Relaxed structures from a DFT study of Ni(dmap)2 adsorbed on Ni/Si-terminated NiSi(111) precovered with 2.6 N(CH3)2 per nm²

They can include metastable forms and reference structures, such as a clean host or a free molecule. Learned potentials proposed many of the starting structures, and made any amorphous part.

A slab (C18H48N6Ni57O2Si64), relaxed in rev-vdW-DF2 with the first 68 atoms held:
195
Lattice="12.7812 0 0 -2.3901 12.0786 0 0 0 30" pbc="T T F"
Si 12.391 1.375 6
Si 5.402 4.395 6
Si 11.195 7.415 6
Si 4.207 10.434 6
Ni 7.761 0.351 6.214
Ni 0.773 3.371 6.214
Ni 6.566 6.391 6.214
Ni -0.422 9.41 6.214
Si 2.795 2.331 6.349
Si 8.588 5.351 6.349
Si 1.6 8.37 6.349
Si 7.393 11.39 6.349
Si 8.068 2.721 6.425
Si 1.08 5.741 6.425
Si 6.873 8.76 6.425
Si -0.115 11.78 6.425
Ni 10.09 1.681 6.56
Ni 3.102 4.701 6.56
Ni 8.895 7.721 6.56
Ni 1.907 10.74 6.56
Si 5.46 0.657 6.774
Si 11.253 3.677 6.774
Si 4.265 6.697 6.774
Si 10.058 9.716 6.774
Ni 4.741 2.824 7.511
Ni 10.534 5.844 7.511
Ni 3.546 8.863 7.511
Ni 9.339 11.883 7.511
Ni 1.213 1.257 7.78
Ni 7.007 4.277 7.78
Ni 0.018 7.296 7.78
Ni 5.811 10.316 7.78
Si 7.483 0.404 8.517
Si 0.494 3.424 8.517
Si 6.288 6.443 8.517
Si -0.701 9.463 8.517
Ni 8.646 2.4 8.731
Ni 1.658 5.42 8.731
Ni 7.451 8.439 8.731
Ni 0.463 11.459 8.731
Si 10.668 1.36 8.866
Si 3.16 1.75 8.942
Si 3.68 4.379 8.866
Si 8.953 4.77 8.942
Si 9.473 7.399 8.866
Si 1.965 7.789 8.942
Si 2.485 10.419 8.866
Si 7.758 10.809 8.942
Ni 5.182 0.71 9.077
Ni 10.975 3.73 9.077
Ni 3.987 6.749 9.077
Ni 9.78 9.769 9.077
Si 6.345 2.706 9.291
Si -0.643 5.725 9.291
Si 5.15 8.745 9.291
Si -1.838 11.765 9.291
Ni -0.167 1.853 10.028
Ni 5.627 4.873 10.028
Ni -1.362 7.892 10.028
Ni 4.432 10.912 10.028
Ni 9.087 0.286 10.296
Ni 2.099 3.305 10.296
Ni 7.892 6.325 10.296
Ni 0.903 9.345 10.296
Si 8.368 2.453 11.033
Si 1.38 5.472 11.033
Si 7.173 8.492 11.033
Si 0.185 11.512 11.033
Ni 9.529 4.464 11.232
Ni 3.736 1.441 11.272
Ni 2.523 7.496 11.265
Ni 8.35 10.506 11.284
Si 11.05 0.773 11.402
Si 11.56 3.412 11.401
Si 4.538 6.4 11.419
Si 9.844 6.818 11.449
Si 10.395 9.448 11.442
Si 2.831 9.868 11.448
Si 5.748 0.364 11.457
Ni 6.05 2.723 11.541
Si 4.041 3.804 11.464
Ni -0.918 5.75 11.585
Ni 4.863 8.765 11.554
Ni -2.097 11.79 11.563
Si 7.239 4.717 11.739
Si 6.04 10.766 11.739
Si 1.45 1.709 11.762
Si 0.214 7.8 11.769
Ni 6.499 6.905 12.553
Ni 7.655 0.852 12.706
Ni 0.684 3.908 12.7
Ni -0.5 10.023 12.716
Ni 9.906 2.291 12.767
Ni 2.935 5.336 12.846
Ni 8.723 8.334 12.818
Ni 1.8 11.402 12.931
Ni 11.491 0.324 13.604
Si 9.168 4.385 13.591
Si 2.13 7.385 13.619
Ni 3.33 9.431 13.605
Si 7.978 10.373 13.644
Si 3.407 1.34 13.687
Ni 4.539 3.442 13.683
Ni 10.309 6.478 13.674
Si 6.574 2.479 13.83
Si 11.824 2.58 13.82
Ni 1.046 1.489 13.926
Ni 6.848 4.689 13.904
Si -0.439 5.529 13.94
Ni -0.172 7.741 13.934
Si 5.242 8.329 13.923
Si 10.64 8.877 13.933
Ni 5.685 10.579 13.896
Si 4.888 5.827 13.961
Si 3.708 11.723 14.221
Si 9.328 0.583 14.272
Si 2.341 3.517 14.292
Si 8.086 6.639 14.294
Si 1.169 9.651 14.345
Si -1.941 11.293 14.508
Ni -0.03 3.818 15.32
O 9.146 1.118 15.86
H 9.636 3.502 15.888
O 2.047 3.803 15.962
N 7.816 6.905 16.007
H 8.247 8.964 16.004
N 3.805 11.94 15.965
N 1.089 9.732 16.089
H 5.08 1.637 16.203
H 11.171 1.321 16.276
H 10.426 5.663 16.263
H 3.15 6.226 16.287
H 1.199 7.644 16.315
H 4.591 10.005 16.292
N -1.841 11.252 16.267
H 0.967 11.833 16.256
H 0.684 1.266 16.397
H 7.324 4.883 16.382
H 4.035 3.904 16.509
H 10.69 9.17 16.502
C 5.899 1.084 16.683
C 10.197 1.596 16.72
H 6.779 1.759 16.746
C 7.811 8.198 16.658
C 10.115 3.135 16.81
C 4.549 10.988 16.785
C 7.263 5.873 16.864
H 6.78 8.52 16.916
C 1.285 8.558 16.917
C 1.125 10.943 16.88
N 11.402 3.898 16.952
C 3.055 4.166 16.953
H 5.582 11.325 16.979
C 0.654 0.379 17.056
C 11.022 5.326 17.122
H 6.194 6.069 17.09
C 10.672 10.095 17.098
C 2.965 5.656 17.21
H -0.852 5.944 17.18
H 2.281 8.569 17.408
H 2.09 11.042 17.4
H 1.959 5.908 17.584
H 8.397 8.16 17.598
H 9.679 10.18 17.584
H 1.57 0.396 17.676
H 12.577 0.461 17.747
H 5.579 0.851 17.713
H 9.459 3.42 17.659
H 0.518 8.51 17.716
H 0.347 10.907 17.659
H 7.811 5.836 17.829
H 4.047 10.861 17.765
H -1.361 9.993 17.906
H 2.175 2.487 17.961
H 3.697 5.973 17.969
H 7.714 11.893 17.951
C 9.997 0.904 18.064
H -0.294 2.475 18.102
H 10.432 5.449 18.052
C 2.845 3.318 18.22
C -0.658 3.503 18.18
H 0.2 4.173 18.314
H 5.344 4.355 18.322
H 8.981 1.113 18.433
H 10.715 1.249 18.822
N 4.069 2.737 18.754
H 2.327 3.932 19.001
H 11.463 3.593 19.065
C 5.047 3.726 19.172
H 3.085 1.026 19.47
H 5.948 3.214 19.541
C 3.77 1.809 19.83
H 4.669 4.391 19.985
H 4.698 1.325 20.172
H 3.297 2.306 20.71

A slab (C8H24N4Ni56Si64), relaxed in rev-vdW-DF2 with the first 68 atoms held:
156
Lattice="12.7812 0 0 -2.3901 12.0786 0 0 0 30" pbc="T T F"
Si 12.391 1.375 6
Si 5.402 4.395 6
Si 11.195 7.415 6
Si 4.207 10.434 6
Ni 7.761 0.351 6.214
Ni 0.773 3.371 6.214
Ni 6.566 6.391 6.214
Ni -0.422 9.41 6.214
Si 2.795 2.331 6.349
Si 8.588 5.351 6.349
Si 1.6 8.37 6.349
Si 7.393 11.39 6.349
Si 8.068 2.721 6.425
Si 1.08 5.741 6.425
Si 6.873 8.76 6.425
Si -0.115 11.78 6.425
Ni 10.09 1.681 6.56
Ni 3.102 4.701 6.56
Ni 8.895 7.721 6.56
Ni 1.907 10.74 6.56
Si 5.46 0.657 6.774
Si 11.253 3.677 6.774
Si 4.265 6.697 6.774
Si 10.058 9.716 6.774
Ni 4.741 2.824 7.511
Ni 10.534 5.844 7.511
Ni 3.546 8.863 7.511
Ni 9.339 11.883 7.511
Ni 1.213 1.257 7.78
Ni 7.007 4.277 7.78
Ni 0.018 7.296 7.78
Ni 5.811 10.316 7.78
Si 7.483 0.404 8.517
Si 0.494 3.424 8.517
Si 6.288 6.443 8.517
Si -0.701 9.463 8.517
Ni 8.646 2.4 8.731
Ni 1.658 5.42 8.731
Ni 7.451 8.439 8.731
Ni 0.463 11.459 8.731
Si 10.668 1.36 8.866
Si 3.16 1.75 8.942
Si 3.68 4.379 8.866
Si 8.953 4.77 8.942
Si 9.473 7.399 8.866
Si 1.965 7.789 8.942
Si 2.485 10.419 8.866
Si 7.758 10.809 8.942
Ni 5.182 0.71 9.077
Ni 10.975 3.73 9.077
Ni 3.987 6.749 9.077
Ni 9.78 9.769 9.077
Si 6.345 2.706 9.291
Si -0.643 5.725 9.291
Si 5.15 8.745 9.291
Si -1.838 11.765 9.291
Ni -0.167 1.853 10.028
Ni 5.627 4.873 10.028
Ni -1.362 7.892 10.028
Ni 4.432 10.912 10.028
Ni 9.087 0.286 10.296
Ni 2.099 3.305 10.296
Ni 7.892 6.325 10.296
Ni 0.903 9.345 10.296
Si 8.368 2.453 11.033
Si 1.38 5.472 11.033
Si 7.173 8.492 11.033
Si 0.185 11.512 11.033
Ni 3.733 1.416 11.215
Ni 8.344 10.481 11.223
Ni 9.505 4.465 11.251
Ni 2.538 7.482 11.251
Si 5.729 0.349 11.443
Si 11.516 3.381 11.404
Si 4.557 6.394 11.437
Si 9.832 6.834 11.445
Si 10.395 9.458 11.442
Si 11.025 0.765 11.483
Ni 6.037 2.718 11.525
Si 4.029 3.785 11.488
Si 2.838 9.852 11.456
Ni -0.937 5.751 11.567
Ni 4.869 8.768 11.56
Ni -2.113 11.797 11.566
Si 1.447 1.701 11.781
Si 7.209 4.737 11.775
Si 0.231 7.77 11.758
Si 6.044 10.787 11.763
Ni 0.694 3.875 12.512
Ni 7.624 0.9 12.637
Ni 6.493 6.949 12.632
Ni -0.443 9.937 12.628
Ni 9.929 2.352 12.848
Ni 8.745 8.383 12.816
Ni 2.925 5.314 12.857
Ni 1.781 11.381 12.916
Si 3.431 1.331 13.616
Si 9.165 4.426 13.63
Si 2.177 7.383 13.609
Ni 3.331 9.457 13.63
Si 7.993 10.431 13.594
Ni 11.448 0.482 13.72
Ni 4.511 3.458 13.714
Ni 10.328 6.497 13.655
Si 6.557 2.52 13.808
Ni 1.023 1.471 13.949
Si -0.53 5.34 13.919
Ni -0.148 7.615 13.921
Si 5.256 8.407 13.912
Si 10.709 8.909 13.942
Ni 5.641 10.664 13.922
Si 11.917 2.813 13.989
Ni 6.841 4.735 13.955
Si 4.846 5.841 14.008
Si 9.258 0.515 14.238
Si 2.254 3.42 14.248
Si 8.154 6.687 14.3
Si 1.152 9.59 14.32
Si 3.622 11.758 14.265
Si -2.129 11.289 14.634
N 5.937 0.002 15.996
N 8.02 6.858 16.031
H 4.544 1.596 16.074
H 6.901 8.647 16.056
N 1.044 9.635 16.058
H 0.574 11.689 16.201
H 1.649 7.618 16.304
H 9.333 5.245 16.407
H 4.84 10.464 16.426
N 10.511 11.264 16.375
H 10.084 9.2 16.508
H 0.517 1.244 16.586
C 5.399 1.191 16.633
H 6.155 2.002 16.711
C 7.138 7.793 16.707
C 0.8 10.829 16.845
C 8.656 5.92 16.949
C 1.424 8.511 16.903
C 4.498 11.409 16.875
H 6.187 7.316 17.02
C 10.069 10.108 17.131
H 5.396 12.032 17.074
C 0.15 0.395 17.181
H 7.905 5.308 17.483
H 2.317 8.764 17.507
H 9.035 10.254 17.502
H -0.047 10.673 17.534
H 1.691 11.065 17.453
H 11.92 0.648 17.558
H 7.632 8.185 17.614
H 0.604 8.251 17.598
H 5.062 0.951 17.657
H 9.251 6.47 17.701
H 4.016 11.186 17.846
H 10.716 9.933 18.012
H 0.816 0.267 18.054
